Simulation summary

a-SiO2 slab with 4.1 surface OH per nm², reaction MoOF4 → MoOF3* + F* (opening one of the surface's Si-O bonds), 10 Pa gas pressure, 1.45 nm² cell
functional: transition-state theory on optB88-vdW//r²SCAN+rVV10
remark: r2SCAN+rVV10 missed its lab check on sticking probabilities; one patch of a glass that a learned potential made; the product can fall back, so it assumes a further step that takes 1 s; the slab has a lower form; with estimated vibrations
log10(net TOF / s⁻¹) at 150 °C, without competing reactions: 1.7
log10(net TOF / s⁻¹) at 250 °C, without competing reactions: -0.2
log10(net TOF / s⁻¹) at 350 °C, without competing reactions: -2.4
log10(net TOF / s⁻¹) at 450 °C, without competing reactions: -4.0

amorphous HfO2 with 6.7 OH per nm², reaction HfCl4 → HfCl3* + Cl* at a full inhibitor layer of butylphosphonic acid (bound by BuPO3H2 + OH* → PC4H10O3* + H2O; 3.3 per nm²), less one molecule per cell,, 1.19 nm² cell, gas at 10 Pa
functional: transition-state theory on rev-vdW-DF2//r²SCAN+rVV10
remark: not checked against measurements; an unconfirmed saddle; one patch of a glass that a learned potential made; the product can fall back, so it assumes a further step that takes 1 s; with estimated vibrations
log10(net TOF / s⁻¹) at 150 °C, without competing reactions: 0.2
log10(net TOF / s⁻¹) at 250 °C, without competing reactions: 0.2
log10(net TOF / s⁻¹) at 350 °C, without competing reactions: -1.6